Within r2SCAN molecular dynamics, the recoil ejection of GeBr from the surface of surface obtained by adding 0.8 HBr units per nm² to clean Ge(100) with p(2×2) dimer buckling (kick along the outward normal to the group GeBr as a whole, which has 3 Ge-Ge bonds to the surface and whose Ge lies 2.23 Å below the highest atom, 1.28 nm² cell at 0 K, one trajectory after a recoil of 7.327 eV) is found to have a max. displacement in the slab as the GeBr group gets clear of 1.36 Å. The recoil ejection of Si(NH2)2 from the surface of reconstructed amorphous Si3N4 with NH2 and NH, plus 1.7 HF per nm² (kick along the outward normal to the group Si(NH2)2 as a whole, which has 2 Si-N bonds to the surface and whose Si lies 1.98 Å below the highest atom, 1.16 nm² cell at 0 K, one trajectory after a recoil of 13.83 eV) was studied in r2SCAN molecular dynamics (remark: a learned potential made the glass), where its max. displacement in the slab as the Si(NH2)2 group gets clear equals 1.18 Å. Within r2SCAN molecular dynamics, the recoil ejection of CuI from the surface of I/Cu(111) at a coverage of 4.6 atoms/nm² (kick along the outward normal to the group CuI as a whole with ligands that it shared with its neighbours, which has 9 Cu-Cu and 2 I-Cu bonds to the surface and whose Cu lies 2.22 Å below the highest atom, 0.66 nm² cell at 0 K, one trajectory after a recoil of 6.109 eV) is found to have a max. displacement in the slab as the CuI group gets clear of 2.53 Å. Within r2SCAN molecular dynamics, the recoil ejection of MoF6S2 from the surface of monolayer of MoS2, then modified (added F: 5.7 per nm²) (kick along the outward normal to the group MoF6S2 as a whole, which has 1 Mo-S bond to the surface and whose Mo lies 2.59 Å below the highest atom, 1.40 nm² cell at 0 K, one trajectory after a recoil of 0.5506 eV) is found to have a max. displacement in the slab as the MoF6S2 group gets clear of 0.24 Å.